Computed values

Q: What does DFT (r2SCAN) give for the substitutional Si-Cl pair (both on Mo sites) in Mo (Im-3m) (108-site cell, d = 3.58 Å (sites 3.15 Å apart), no host neighbours in common) (remark: this method missed its lab check on indium's pairs in Cu and Ag; may not be converged with the k-mesh)?
A: The binding energy of the complex (positive if association is favoured) is -0.069 eV.